Simulation summary

tetragonal YMnAs2(100) surface [No. 129], 5.8 Å thick film / PBE / surface formation energy 1.21 J/m²
rhombohedral PtCoOSe(11-20) surface [No. 160], 6.3 Å thick film / revPBE / CBM depth below vacuum 4.73 eV
CaC2 [Cmcm] / PBEsol / mean density of states in a window of roughly ±0.2 eV centred on EF 0.184 states/eV per atom
ordered Ge0.5Sn0.5I2, nanosheet / LDA / CBM depth below vacuum 4.32 eV
GeSc2Te4, substitutional mercury on the scandium site in a sheet, 1 of 8 replaced / PBEsol / lattice constant a 4.107 angstrom / height difference Δz between the highest and lowest atoms 10.47 angstrom / doped-site bond distance d_avg, averaged over the 6 nearest neighbours 3.335 angstrom / change in the in-plane area per atom -0.092 %
rhombohedral LiAgNb2O6 [No. 146] / PBE / effective mass of electrons 2.00 m₀
tetragonal zirconia(100) surface, 5.4 Å thick film / r2SCAN / surface formation energy 1.87 J/m² [measured: ZrO2 (tetragonal, P42/nmc): mean surface energy = 0.9 J/m² (powder, nanostructure, surface enthalpy, nanocrystalline, area from XRD crystallite size, oxide melt solution calorimetry)]
orthorhombic lanthanum monosilicide(100) surface [No. 63], 11.5 Å thick film / PBE / vacuum work function 3.38 eV
2H-copper indium oxide(11-20) surface, 5.0 Å thick film / PBE / valence band maximum below the vacuum level 4.66 eV
tetragonal Ge5Si(100) surface [No. 119], 8.1 Å film with H-terminated surfaces / LDA / valence band maximum below the vacuum level 4.63 eV
hexagonal Na6HgSb [No. 187], neutral oxygen in an interstitial position, pure-element reservoirs, 24-atom supercell / SCAN (remark: doubtful: it includes the strain energy of another functional's geometry) / formation energy E_f -4.16 eV
β-bismuth monoiodide [No. 12], substitutional tellurium on the iodine site (site 2 of 2), 1 of 12 replaced / HSE06 (remark: doubtful) / net μ_spin per cell 1 Bohr magnetons
orthorhombic ordered Sc0.6Al0.4N [No. 71] / r2SCAN / V/N 10.2 Å³ per atom
orthorhombic ordered Hf0.75Ti0.25O2(010) surface [No. 71], 10.1 Å thick film / PBEsol / surface formation energy 1.17 J/m²
orthorhombic chromium(III) oxychloride [No. 59], nanosheet, 2-layer / LDA+U / CBM depth below vacuum 5.47 eV
MnFePtNi [R3m] / MACE-MPA-0 (machine-learned potential) (remark: not the ground state; without LO-TO splitting) / highest phonon wavenumber at q = 0 (without LO–TO splitting) 253 cm-1
tetragonal SrCaPCl(110) surface [No. 123], 9.1 Å thick film / revPBE+D3(BJ) / CBM depth below vacuum 2.12 eV
Sn3PbSe4 [Pm-3m] / PBEsol / V/N 26.9 Å³ per atom
monoclinic ordered Si0.5Ge0.125Sn0.375 [No. 3], neutral vacant silicon site (site 2 of 3), 32-atom supercell / PBEsol / mean density of states in a window of roughly ±0.4 eV centred on EF 0.225 states/eV per atom
In4Te2SeS [Pm], sheet, 1 layer / PBE+D3(BJ) / theoretical direct band gap 1.461 eV
Cs2ReCl6 [Fm-3m], Te substituting for Cl, 1 in 24 / PBEsol / net μ_spin per cell 11 Bohr magnetons / largest local magnetic moment (spin contribution) 2.282 Bohr magnetons
NaYBi [I4/mmm], (100) surface, 6.7 Å film / MACE-MPA-0 (machine-learned potential) / surface formation energy 0.64 J/m²
tetragonal LiBeAs(001) surface [No. 129], 12.1 Å thick film / vdW-DF-C09 / surface formation energy 0.55 J/m²
tetragonal PbSiGe2 [No. 115] / PET-OMAD-S (machine-learned potential) / V/N 25.9 Å³ per atom
Ga5AlAsSb5 [Cm] / PBE / arithmetic mean of the Voigt and Reuss shear moduli 29.24 GPa / polycrystalline Young's modulus (Hill) 72.68 GPa / Poisson's ratio from the Hill-averaged bulk and shear moduli 0.243 / hardness (Vickers, empirical estimate) 4.416 GPa
InGaN2 [P3m1], Mg substituting for Ga, 1 in 9 / LDA (remark: doubtful) / net μ_spin per cell 0.000 Bohr magnetons / largest local magnetic moment (spin contribution) 0.000 Bohr magnetons
Pt2Mo-type VNi2(110) surface [No. 71], 10.3 Å thick film / PBE / mean density of states in a window of roughly ±0.2 eV centred on EF 0.986 states/eV per atom
sulvanite-type copper tantalum selenide [No. 215] / PBE / formation enthalpy -0.52 eV per atom
MgFeO2 [R-3m] / PBEsol / mean density of states in a window of roughly ±0.2 eV centred on EF 0.416 states/eV per atom / spin polarisation in the vicinity of the Fermi level -100 % / largest local magnetic moment (spin contribution) 3.542 Bohr magnetons
hexagonal sodium bismuthide [No. 194] / PBEsol / V/N 30.5 Å³ per atom
nickel(II) sulfide, (001) slab, thickness ≈ 14 Å, O substituted for the outermost S / PBEsol / vacuum work function 5.50 eV
MnBi2Te4, sheet, under +0.8% of biaxial strain in its plane / PBEsol / largest local magnetic moment (spin contribution) 4.058 Bohr magnetons